Calculated properties

RPBE//r2SCAN+rVV10 gives the etch step *Hf + *OH + HF(g) + HF(g) → *Hf-F + HF(g) + H2O(g) (HF turning OH into H2O, with a second HF as the proton's relay) on hydroxylated monoclinic HfO2(-111), with 2.3 terminal OH and 2.3 bridging OH per nm² (1.31 nm² cell) (remark: not checked against measurements; a better way to the gas may need less) an E_des of both gaseous products of 1.09 eV.